{"compound": "P vacancy near the pseudomorphic In0.5Ga0.5As/InP(001) interface", "system": "5.2 Å inside the InP layer from interface no. 1, 4-fold In coordination", "method": "HSE", "remark": "one site in one model; this method missed its lab check", "isotropic In-115 hyperfine coupling of the atom with the most spin (charge state +2) [MHz]": 336.5}